H₃PO₄-mediated hydrolytic Si-O cleavage of SiF₃-OB(OH)₂ (a cluster representing borosilicate glass) in water, microsolvated by 3 extra waters, 1 mol/L etchant, associative route by r2SCAN-D4/SMD//B3LYP-D4 (remark: this method missed its lab check) => Gibbs energy of the reactant complex relative to the separated reactants (25 °C) 15.1 kJ/mol, Gibbs energy of the first transition state relative to the separated reactants (Si-O forms, 25 °C) 28.1 kJ/mol, Gibbs energy of the first intermediate relative to the separated reactants (adduct, 25 °C) 11.5 kJ/mol, Gibbs energy of the second intermediate relative to the separated reactants (adduct, 25 °C) -0.3 kJ/mol, Gibbs energy of the third intermediate relative to the separated reactants (adduct, 25 °C) 31.1 kJ/mol, Gibbs energy of the fourth transition state relative to the separated reactants (Si-O breaks, 25 °C) 34.4 kJ/mol
antipolar orthorhombic (Pbca) Hf0.5Zr0.5O2 with Ce on 6.25% of the cation sites, clamped to the polar phase's (111) plane at +2% biaxial strain, in its own lowest orientation, one quasi-random Hf15Zr15Ce2O64 cell by r2SCAN+rVV10 => mean Bader charge of Ce 2.42 e, mean Bader charge of Hf 2.73 e, mean Bader charge of Zr 2.69 e, mean Bader charge of O -1.35 e
amorphous indium-gallium oxide (3:1 In:Ga), In atom (neighbours O at 2.08, 2.12, 2.23, 2.26, 2.27 and 2.31 Å; nearest metal In at 3.21 Å; 5.44 Å from the defect) at an O vacancy (charge +1; the missing O was bonded to 3 In and 1 Ga; nearest metals In at 2.1 Å, In at 2.1 Å, Ga at 2.4 Å, In at 2.6 Å and In at 3.6 Å) by r²SCAN (remark: not checked against measurements; a learned potential made the glass; it may ionize in a larger cell; this method's Ga and In couplings were 30 to 70% too small in two measured radicals; the isotropic part lacks core polarization; this form is never the stable one in HSE06) => isotropic ¹¹⁵In hyperfine coupling 91.3 MHz, principal ¹¹⁵In hyperfine value (smallest in size) 89.8 MHz, principal ¹¹⁵In hyperfine value (middle in size) 90.0 MHz, principal ¹¹⁵In hyperfine value (largest in size) 94.1 MHz
bare Rh(111), ordered monolayer of the phosphonic acid C12H27O3P (R-PO(OH)2 → RPO3H* + ½ H2, R = dodecyl), 4.6 molecules per nm², 2 per cell by r2SCAN+rVV10 on rev-vdW-DF2 geometries (remark: this kind of calculation missed its lab check; such changes were mostly too negative) => change in work function on coating -1.75 eV